At the r2SCAN-D4/SMD//B3LYP-D4 level, the aqueous cleavage of the Ge-Si bond of GeH2(SiH3)-SiH3 (a cluster model of SiGe) by HF with H3O⁺ (3 further explicit waters, etchant at 1 mol/L, its parts already together, dissociative path) (remark: this method missed its lab check) shows a relative Gibbs energy of the pre-reactive complex (25 °C, separated reactants as zero) of 31.0 kJ mol⁻¹, a Gibbs energy of the first transition state relative to the separated reactants (Ge-Si breaks and 2 H transfers, 25 °C) of 178.3 kJ/mol, a ΔG(intermediate) vs. separated reactants (bond broken, site left vacant, 25 °C) of 144.7 kJ mol⁻¹ and a free energy of the product complex with respect to the isolated reactants at 25 °C of 25.7 kJ mol⁻¹.
According to ωB97X-D3(BJ), the transition state of the gas-phase ligand exchange Rh(acac)(cod) + BCl3 → Rh(cod)Cl + BCl2OC(CH3)(CHC(CH3)(O)) (singlet path, step 1 of 2; acac: acetylacetonate, cod: 1,5-cyclooctadiene) has a separation of the boron and oxygen atoms between which the reaction forms a bond of 2.27 Å and a Mayer bond order of the new B–O bond made by the reaction of 0.17.
According to r²SCAN, one hydrogen atom introduced into the amorphous Ta50C25N25 structure (in one cell, at the most stable site, with nearby atoms Ta 1.95, Ta 1.96, C 2.51 Å away) (remark: a learned potential made the glass) has a H vibrational frequency (frozen host, lowest of three modes) of 603 cm^-1, an intermediate of the three vibrational eigenfrequencies of the H atom in a static host of 1006 cm^-1 and an ω_max of the three H vibrational modes in the frozen-host approximation of 1320 cm^-1.
At the RPBE on r2SCAN geometries level, interstitially incorporated Mg in amorphous Ir45Ta55 (initially placed in the largest voids and relaxed, averaged over sites) (remark: the same calculation in r2SCAN missed its lab check; a learned potential made the glass; single hops understate the barrier to diffusion) shows an activation energy of the lowest-barrier elementary jump of 1.52 eV.
According to HSE06 on r2SCAN geometries, an O atom (neighbours Ga at 1.79 Å (which has 4 O), Zn at 1.91 Å (4 O), Zn at 1.93 Å (4 O); 2.53 Å from the defect) at interstitial H (charge -1; as H on metal; nearest metals Zn at 1.6 Å, Zn at 1.7 Å, Zn at 2.5 Å, Zn at 3.0 Å and Ga at 3.0 Å) in amorphous Ga-Zn oxide (Ga:Zn = 1:5) (remark: such values missed their lab check; a learned potential made the glass; usually not the lowest form at this charge; includes a lasting rearrangement of the glass) has a ¹⁷O C_Q of 4.85 MHz and an EFG asymmetry parameter η of 0.28.
At the r²SCAN level, a Zn atom (bonded to 4 O; 2.55 Å from the defect) at an O vacancy holding two H (charge 0; as two H on metals; the missing O was bonded to 2 In and 2 Zn; nearest metals Zn at 1.9 Å, In at 2.4 Å, Zn at 2.6 Å, In at 2.8 Å and Zn at 3.0 Å) in a-InZnO (In:Zn = 1:2) (remark: such values missed their lab check; a learned potential made the glass; the sign means little, as η is near 1) shows a ⁶⁷Zn NQCC (C_Q) of -17.8 MHz and an EFG asymmetry parameter η of 0.95.
At the r2SCAN+rVV10 level, the reaction GeCl4(g) → GeCl3* + Cl* (dissociative adsorption; GeCl3 goes to the Si rest atom and Cl to the Si adatom) at an adatom and the nearest rest atom (bare Si and bare Si) on clean Si(111)-2×2 with adatoms (calculated in a cell of 1.54 square nanometers) (remark: not checked against measurements) shows an E_ads before reaction (negative = bound) of -0.86 eV and an E_rxn of the product vs. separated reactants of -3.07 eV.
According to r²SCAN, a Zn atom (bonded to 4 O; 3.17 Å from the defect) at an O vacancy (charge 0; the missing O was bonded to 1 In and 3 Zn; nearest metals In at 1.4 Å, Zn at 1.9 Å, Zn at 2.0 Å, Zn at 2.2 Å and Zn at 3.2 Å) in In-Ga-Zn oxide (amorphous, 2:1:3 metal atomic ratio) (remark: such values missed their lab check; a learned potential made the glass) has a ⁶⁷Zn NQCC (C_Q) of 16.3 MHz and an EFG asymmetry parameter η of 0.40.
According to PBEsol ΔSCF on HSE06 geometries, an Al atom (bonded to 5 O at 1.84 to 2.12 Å and 1 As at 2.73 Å; bonded to the added O; 1.4 Å into the amorphous Al2O3 from the interface) at an As dangling bond (backed by one Al, one Ga and one In) with added OH (charge -1; spin moment 1 μB; 0.1 Å into the In0.5Ga0.5As from the interface) in a stack of Al2O3 on As-terminated In0.5Ga0.5As(001) (remark: atoms' shifts narrowly missed their lab check; one small model of the interface; the alloy is an ordered stand-in; the passivant doesn't stay bonded at the defect; the defect has rebonded away from its first site; the frozen core made Al's shifts 12% off in test molecules) has an initial-state part of ΔE_B(Al 2p) w.r.t. the mean E_B of interior sites in amorphous Al2O3 with the defect absent of 0.18 eV and a final-state contribution to the Al 2p core-level shift relative to the mean line inside defect-free amorphous Al2O3 of -0.91 eV.
At the rev-vdW-DF2 level, the band of the N-C stretch of CH3 bonded to N (mixed with the N-C stretch of CH2 bonded to C and N; the highest in wavenumber of 3 such; one mode per cell) at the reacting site after the step O-H* + Hf(NEtMe)4 → O-Hf(NEtMe)3* + HNEtMe on amorphous SiO2 with 4.1 OH per nm² (1.5 nm² cell) (remark: one small patch, and a learned potential made the glass; the product may have lower forms) shows an average length of the stretching bonds of 1.451 Å.
At the r2SCAN+rVV10 level, dicobalt hexacarbonyl tert-butylacetylene adsorbed on bare Ir(111) (coverage 0.63 per nm², intact) (remark: partly dissociated, with a bond stretched by over 18%; at best metastable, as a reacted form is lower in r2SCAN+rVV10) shows a distortion energy of the surface on adsorption of 1.14 eV, a distortion energy of the adsorbate, E_dist,ads of 7.81 eV, an adsorbate-surface interaction energy relative to the deformed fragments of -14.94 eV and a nonlocal dispersion contribution to the adsorption energy of -1.68 eV.
At the r2SCAN on HSE06 geometries level, iridium at the hafnium position in monoclinic hafnium oxide (charge +2, spin 3/2, about C1 symmetry, nucleus: O with 1 Ir at 1.99 Å and 3 Hf at 2.21 to 2.40 Å, 1.99 Å from the atom with the most spin) (remark: the ground state is unsure) shows an eQV_zz/h at the ¹⁷O nucleus of -4.72 MHz and a local spin population from Voronoi analysis of 0.141 electrons.
According to r²SCAN, a regular Si-Si bond plus F near the Si4O5N2-on-Si(001) interface (at a depth of 0.1 Å in amorphous Si4O5N2 from interface 2) (remark: one site in one model; a lower state of another sort isn't counted; its depth differs with its charge; not checked against measurements) has a binding energy relative to interstitial F at a depth of 5.3 Å in the Si (positive if bound) with the Fermi level at Si midgap of 0.98 eV.
According to r²SCAN, an O atom (bonded to 3 In and 1 Zn; 3.52 Å from the defect) at an O vacancy with one H 2.6 Å away (charge -1; as H on metal; the missing O was bonded to 3 In; the metals nearest to the vacant site are In at 1.9 Å, In at 2.2 Å, In at 2.3 Å, In at 2.9 Å and Zn at 3.2 Å) in In-Ga-Zn oxide (amorphous, 10:1:1 metal atomic ratio) (remark: such values missed their lab check; a learned potential made the glass; it may ionize in a larger cell; metals trap two of the electrons, and in HSE06 such forms are almost never as stable as charge +1) has a ¹⁷O C_Q of -2.57 MHz and an EFG asymmetry parameter η of 0.69.
At the HSE06 on r2SCAN geometries level, a Ga atom (bonded to 4 O at 1.86 to 1.92 Å) in a-GaZnO (Ga:Zn = 1:2) (quenched sample no. 4, free of defects) (remark: such values missed their lab check; a learned potential made the glass) shows a C_Q(⁷¹Ga) of 23.6 MHz.
At the r²SCAN level, Sc at the coincidence boundary between Mo (110) and Ru (0001) (one impurity atom per 1.05 nm², near-coincidence match of 15:16 surface cells, in-plane rotation 24.7°, misfit accommodated by straining the ruthenium 3% and 0.9%) (remark: this method missed its lab check; an idealized interface, with no sites tried inside the Ru) shows a free-surface minus interface segregation energy per solute atom (Rice-Wang, negative = embrittling), with the solute on the Mo fracture surface of -0.67 eV and a ΔW_sep (solute on the Mo fracture surface) of -0.10 J/m^2.
At the r2SCAN+rVV10 level, orthorhombic Pca2₁ Hf0.5Zr0.5O2 ((011) film with ε_xx = ε_yy = -1% in the film plane, one Hf16Zr16O64 SQS supercell, homogeneous reversal via space group Pbcm, O atoms traversing the cation planes) shows an anion switching displacement relative to the cations (mean) of 0.678 Å and a mean effective charge of an anion over its switching displacement of -2.02 e.
According to RPBE, Al substituting for Co at the coincidence interface of Si-terminated CoSi2(111) with bcc Ta(110) (one impurity atom per 1.22 nm², near-coincidence match of 5:8 surface cells, in-plane rotation 24.7°, misfit accommodated by straining the tantalum 0.5% and -1.5%) (remark: the same calculation in r2SCAN missed its lab check; an idealized interface, with no sites tried inside the Ta; the conductor would break within itself first) has a free-surface minus interface segregation energy per solute atom (Rice-Wang, negative = embrittling), with the solute on the Ta fracture surface of -0.02 eV.
At the HSE06 on r2SCAN geometries level, a Ga atom (bonded to 6 O at 1.90 to 2.12 Å) in a-GaZnO (Ga:Zn = 5:1) (quenched sample no. 7, free of defects) (remark: such values missed their lab check; a learned potential made the glass) shows a C_Q(⁷¹Ga) of -15.7 MHz.
According to rev-vdW-DF2, an interstitial B atom beneath the tetragonal WSi2(112) surface with Si termination (B coverage of 1.2 atoms/nm², most favorable site at most 2.15 Å beneath the surface) (remark: this method missed its lab check on pure metals) has a formation energy of absorbed B from gas-phase BH3 with 3/2 H2(g) as by-product (negative means exothermic) of -0.46 eV.
According to HISS + one-dimensional multiphonon theory with HSE06 coupling, gold at the titanium position in rutile titanium dioxide (P42/mnm) (spin moment 1 μB at q = 0, 0 μB at q = -1, metastable structure at q = 0 and -1) (remark: one charge is never the lowest (negative U); depends on the cell's size; the host also self-traps holes; a lower state was found; other routes probably dominate; depends on where the coupling is taken; such values missed their lab check badly, and real capture can be far faster) has a direct MPE hole capture cross section at 300 K (initial charge -1) of 1.5e-22 cm².
According to HSE06 ΔSCF on r2SCAN+rVV10 geometries, a surface O atom (bonded to H and 3 La, and to Al of the adsorbate; 0.1 Å above the adsorbate-free surface's top heavy atom) beside the adsorbed product of the step O-H* + O-AlMeCl* → (O)2AlCl* + CH4 (earlier: AlMe2Cl monomer binds at O-H and loses Me as CH4) on hydroxylated hexagonal La2O3(0001) (10.0 OH/nm²) (surface coverage 0.83 nm⁻²) (remark: its lab check passed, but had no case like this; one of several forms of this termination; the surface is metastable, as it has a lower form; the product may have lower forms; a little less sure, as it converged slowly) has a binding energy E_b of the oxygen 1s level with respect to the vacuum level of the surface without adsorbates (calibrated to one measured line) of 535.45 eV.
According to one-shot HSE06 on r2SCAN+rVV10 orbitals and geometries, a free-standing (111) film of 5 cation layers cut from non-polar orthorhombic (Pbcn) Hf0.5Zr0.5O2 (indexed on a 4.9 × 5.7 × 5.2 Å cell, Hf and Zr in alternate planes, with 2 × (O replaced by NH) on each face per 48 Å² cell) (remark: not checked against measurements) has an E_rel of the parent crystal (reference: bulk monoclinic P21/c) of 82.2 meV per cation.
According to r²SCAN, an extra Pd atom in amorphous NbN (relaxed from the largest voids, mean over sites) (remark: this method missed its lab check; a learned potential made the glass; the glass settled further at some sites; single hops understate the barrier to diffusion) has an activation energy of the lowest-barrier elementary jump of 2.23 eV and a solution energy at the saddle point of the lowest-barrier hop, relative to bulk Pd of 2.76 eV.
According to DD-r2SCAN, arsenic at the oxygen position in monoclinic zirconia (3-fold Zr-coordinated O site, mean distance 2.09 Å, total magnetic moment 0 μB for q = +7 and 1 μB for q = +6) (remark: it has rearranged away from the named sites; one charge is never the lowest (negative U); an unsure charge correction; such values missed their lab check) has a vertical optical emission energy, conduction band to defect, charge +7 before capture of 1.11 eV and an E_abs for electron photoemission to the conduction band from q = +6 (vertical) of 5.59 eV.
At the PBEsol on HSE06 geometries level, a silicon antisite on the carbon site paired with a fluorine interstitial defect in 4H-silicon carbide (4H polytype, charge 0, spin 1/2, on the hexagonal site of C, about Cs symmetry, nucleus: F with 4 Si at 1.90 to 2.07 Å, part of the defect, 1.9 Å from the atom with the most spin) (remark: this charge is never the stable one; in a test radical the isotropic part was over 25% off the all-electron value) shows an isotropic ¹⁹F hyperfine coupling constant of 260 MHz and an anisotropic hf coupling A_aniso of ¹⁹F (A∥ = A_iso + 2A_aniso) of 129 MHz.
According to TASK on r2SCAN geometries, F-43m GaSb with [Ge_Ga] = 1.1×10²¹ cm⁻³ (6.25% of Ga sites) (without spin-orbit coupling, r2SCAN+rVV10 cell size and shape kept as before doping, periodically spaced neutral dopants) (remark: not checked against measurements; the sampled k-points may miss some valleys) has an E_F − E_C (undoped host with the same number of electrons in jellium) of 0.682 eV.
According to rev-vdW-DF2, an ordered monolayer of the phosphonic acid C10H6F17O3P (R-PO(OH)2 → RPO3H* + ½ H2, R = 1H,1H,2H,2H-perfluorodecyl) on clean Ru(0001) single-crystal surface (remark: this kind of calculation missed its lab check) has a SAM packing density with the lowest energy per adsorbate (2.27 vs 2.65 vs 3.17) of 3.17 molecules/nm².
At the HISS level, a Si dangling bond (backed by three Si, a model of the Pb1 centre) near the interface of SiO2 on Si(001) (0.6 Å into the Si from interface 2, total charge 0, reaction: Si-H + H2S → Si-SH + H2) (remark: one path at one site in one model; not checked against measurements) shows a reverse activation energy of 2.12 eV.
According to PBEsol on r2SCAN+rVV10 geometries, the Mo/o-Hf0.5Zr0.5O2/Mo stack in short circuit ((001)-oriented Pca2_1 film, (110)-oriented metal) (8 cation planes thick, ordered alloy, bcc Mo strained to fit the film, abrupt single-domain model, polarization counted from cubic fluorite, with 1/6 O removed for each outermost cation at its top interface, polarized away from the top interface) (remark: not checked against measurements) has an out-of-plane internal field E_int in the film (positive if parallel to the polarization) of -0.6 MV/cm.
At the r2SCAN on r2SCAN+rVV10 geometries level, HfS2 (P-3m1) with As on 1.04% of the S sites (3.1×10²⁰ cm⁻³) (bulk layered crystal, periodic array of neutral dopants, at the undoped r2SCAN+rVV10 lattice, no spin-orbit coupling) (remark: not checked against measurements) shows a ΔE_C on doping (host-core aligned) of 0.009 eV, a CBM spectral weight of 100 %, an As-projected weight of the conduction-band edge of 0.1 % and a spin splitting at the bottom of the conduction band (E_minority − E_majority) of 0.004 eV.
According to r2SCAN+rVV10//rev-vdW-DF2, the reaction Hf(MeCp)2(NH)* → Hf(MeCp)2* + NH* on Hf/N-terminated HfN(100) (remark: the same calculation in rev-vdW-DF2 missed its lab check; an adsorbate's ring lies on the surface, and has nearly left its metal; the barrier may be far too high, as the path may not begin at the reactant's lowest pose) has an activation barrier relative to the adsorbed reactant of 2.28 eV.